First-principles data

formula, symmetry, system, method, remark, result
(100) tetragonal CaMg2Cu4 surface, I4/mcm, 7.7 Å slab, HISS, doubtful, average DOS within approximately ±0.2 eV of the Fermi level 0.265 states/eV per atom
monoclinic ordered Zr0.5Ti0.5I2, Cm, -, r²SCAN+D3(BJ), -, formation energy from the elements -1.18 eV/atom